DFT results

At the WC level, ordered AlAs₀.₈Sb₀.₂ in I-4 (+0.8% uniaxial strain parallel to [001]) shows a calculated lowest direct bandgap of 1.604 eV.

According to PET-OMat-S (machine-learned potential), ordered MoSn₁.₅Si₀.₅ in Fmm2 has an atomic volume of 19.7 Å3/atom.

At the PBEsol level, PtCu in P4/mmm shows a resistivity–mean free path product in the basal plane of 5.929 10⁻¹⁶ Ω m² and a ρ × λ parallel to the c axis of 8.437 10⁻¹⁶ Ω m².

At the r2SCAN level, ZnSnBi2 in I-42d (+0.75% uniaxial strain along [001]) shows an atomic volume of 34.8 Å3/atom.